Compound & System & Functional & Remark & Reaction energy (from the separated reactants to the separated products, with the surface annealed) [eV] \\
\hline
amorphous HfO2 with 6.7 OH per nm², carrying the product of O-H* + Ru(C6H6)(chd) → O-Ru(C6H6)(chd·H)* & reaction Ru(C6H6)(chd·H)* + H2 → RuH(C6H6)* + chd·H2, 1.19 nm² cell & ωB97M-V//r²SCAN+rVV10 & not checked against measurements; one patch of a glass that a learned potential made & -0.31 \\